Calculated properties

Al(Me-amd) adsorbed on Al-terminated NiAl(100) (Me-amd: N,N'-dimethylacetamidinate) was studied in rev-vdW-DF2, where its shortest bond from adsorbate Al to surface Al equals 2.51 Å, its shortest bond from adsorbate N to surface Al equals 1.99 Å, its shortest bond from adsorbate C to surface Al equals 2.13 Å, its Al-N bond length within the adsorbate equals 2.00 Å, its longest C-N bond length within the adsorbate equals 1.53 Å and its C-C bond length within the adsorbate equals 1.53 Å. Within r2SCAN+rVV10, an isolated C adatom on Ta(100) is found to have a distance to the nearest Ta atom (at the easiest hop's saddle) of 2.02 Å, a height above the clean surface's outermost atom (at the easiest hop's saddle) of 0.41 Å, a Bader charge (at the easiest hop's saddle) of -1.60 e and a magnitude of its Hirshfeld spin moment (at the easiest hop's saddle) of 0.00 μB. Within B3LYP-D4/C-PCM with no outer waters, [Zr(C<sub>6</sub>H<sub>12</sub>NO<sub>3</sub>)(OH)(H<sub>2</sub>O)] in aqueous solution (distorted octahedral, singlet, ligand bound by 3 alcohol O and 1 amine N; ligand, in any protonation state: triethanolamine) is found to have a O-H bond length of the most positive H of 0.971 Å, a zero-point energy of 590.5 kJ/mol and a coordination number of Zr of 6. a regular Si-O bond adjacent to the SiO<sub>2</sub>/4H-SiC(11-20) interface (0.2 Å into the 4H-SiC from interface 1, total charge 0, reaction: Si-O + H2 → Si-H + H-O) was studied in r²SCAN (remark: one path at one site in one model; not checked against measurements), where its energy of the initial state relative to the neutral site alone and H2 in the gas equals 0.02 eV, its energy of the transition state relative to the neutral site alone and H2 in the gas equals 3.26 eV and its energy of the final state relative to the neutral site alone and H2 in the gas equals 1.82 eV. Within BEEF-vdW on rev-vdW-DF2 geometries, an ordered monolayer of the carboxylic acid C13H10O2 (R-COOH → RCOO* + H*, R = biphenyl-4-yl, H* on a surface anion) on adsorbate-free AlN(10-10) (remark: this kind of calculation missed its lab check) is found to have a packing density with the lowest energy per molecule (out of 2.59, 3.24 and 4.32) of 3.24 molecules/nm². An O atom (neighbours Ga at 1.87 Å (which has 4 O), Ga at 1.91 Å (4 O), Ga at 1.93 Å (4 O)) in amorphous In-Ga mixed oxide with a molar In-to-Ga ratio of 1:2 (sample 2, generated by quenching, no defect introduced, smeared by 1 eV, energy axis anchored to the peak position measured for ZnO) was studied in LAK with a full core hole on r2SCAN geometries (remark: such values missed their lab check; a learned potential made the glass), where its onset of the O K-edge absorption (where the cross-section reaches 0.25 Mb) equals 533.05 eV, its centroid of the O K-edge absorption (over 528 to 548 eV) equals 538.65 eV, its peak energy of the O K-edge absorption (1st of 2 peaks) equals 534.8 eV and its peak energy of the O K-edge absorption (2nd of 2 peaks) equals 538.4 eV. diffusion of the Co vacancy along the Σ11 (113)[1-10] symmetric tilt grain boundary in fluorite CoSi2 was studied in r²SCAN (remark: not checked against measurements), where its segregation energy from the same defect in bulk CoSi2 (negative if bound) equals -1.74 eV. solid Fe(tmeda)(hfac)2 (molecular crystal, space group C2/c, 2 formula units per primitive cell) was studied in r2SCAN+rVV10//rev-vdW-DF2 (remark: the same calculation in rev-vdW-DF2 missed its lab check on differences between like compounds; melting and decomposition are ignored; a very soft mode may overstate the entropy and pressure), where its log10 of the vapor pressure in Pa (25 °C) equals -5.7, its log10 of the vapor pressure in Pa (50 °C) equals -3.8, its log10 of the vapor pressure in Pa (100 °C) equals -0.8, its log10 of the vapor pressure in Pa (150 °C) equals 1.5 and its sublimation temperature at a vapor pressure of 1 Torr equals 439 K. Within r2SCAN+rVV10, a single Ti adatom on 1.5% biaxially tensile-strained W(110) (remark: not checked against measurements) is found to have a hopping diffusion barrier in the easiest direction of 0.511 eV. Within r2SCAN+rVV10, a substrate-free film of 6 cation layers cut parallel to (001) from crystalline SnO<sub>2</sub> of the α-PbO<sub>2</sub> structure type (Pbcn) (Miller indices referred to a 4.7 × 5.7 × 5.2 Å cell, 2×1 surface cell, 3 HF adsorbed per 54 Å² cell on each surface) (remark: not checked against measurements) is found to have an effective coordination number in cation layer 1 (counted from the surface, mean of both faces) of 5.6, an effective coordination number in cation layer 2 (counted from the surface, mean of both faces) of 6.0 and an effective coordination number in cation layer 3 (counted from the surface, mean of both faces) of 6.0. Within r2SCAN ΔSCF on r2SCAN+rVV10 geometries, a C atom (in C6H14O3V; bonded to 3 H and C; one of 4 alike) of the adsorbed product of the step Si-H* + VO(OiPr)3 → Si-VO(OiPr)2* + iPrOH on H–Si(100)(2×1) with one Si–H bond per dimer atom (adsorbed at a surface density of 0.85 × 10¹⁴ per cm²) (remark: its lab check passed, but had no case like this; the product may have lower forms) is found to have a core-level C 1s binding energy (from the vacuum level of the adsorbate-free surface, calibrated to one measured line) of 289.75 eV. the reactant complex of the gas-phase protolysis Sn(NH2)3Cl + NH3 → Sn(NH2)4 + HCl (singlet) was studied in ωB97X-D3(BJ), where its entropy at 298 K and 1 bar relative to the separated reactants equals -134.7 J/(mol K) and its total Hirshfeld charge on the first reactant's atoms equals -0.21 e. Within LAK on r2SCAN geometries, an O atom (bonded to 1 Ga and 2 Zn; 2.76 Å from the defect) at an O vacancy (charge +2; the missing O was bonded to 2 In and 1 Zn; nearest metals In at 1.7 Å, In at 2.4 Å, Zn at 2.8 Å, Ga at 3.1 Å and Zn at 3.5 Å) in a-In–Ga–Zn–O with cation ratio In:Ga:Zn = 2:1:2 (remark: such values missed their lab check; a learned potential made the glass) is found to have a quadrupole coupling C_Q of ¹⁷O of 4.12 MHz. the product complex of the gas-phase silylation Ni(dmap)2 + Si2H6 → Ni(SiH3)(dmap) + SiH3OCH(CH2N(CH3)2)(CH3) (singlet; dmap: 1-dimethylamino-2-propoxide) was studied in ωB97M-V//ωB97X-D3(BJ) (ωB97X-V for some structures) (remark: not checked against measurements; spin-contaminated), where its enthalpy at 298 K relative to the separated reactants equals -57.8 kJ/mol. The reaction O-Zr(C5H5)(NMe2)2* + OH → O-Zr(C5H5)(NMe2)(OH)* + NMe2 (ligand's substitution by a radical; following O-H* + ZrCp(NMe2)3 → O-Zr(C5H5)(NMe2)2* + HNMe2; the grafted Zr is bonded to two O of the surface) on hydroxylated monoclinic ZrO2(-111), with 4.5 bridging OH per nm² (1.33 nm² cell) was studied in HSE06-D3(BJ)//r2SCAN+rVV10 (remark: not checked against measurements), where its reaction energy (from the separated reactants to the separated products) equals -2.07 eV. The band of the O-H stretch of weakly hydrogen-bonded OH bonded to Si (the lower in wavenumber of 2 such; one mode per cell) at the reacting site before the step Ge-O-H* + HfCl4 → Ge-O-HfCl3* + HCl (earlier: GeCl4 binds at O-H and loses Cl as HCl, then H2O replaces the grafted group's Cl with OH, releasing HCl (three times)) on α-cristobalite SiO<sub>2</sub>(101) surface with 4.9 single silanol groups per nm² (computational cell 1.6 nm² in area) was studied in PBEsol (remark: not checked against measurements; rough, from few k-points), where its infrared intensity (per cell, summed over both in-plane directions) equals 540 km/mol.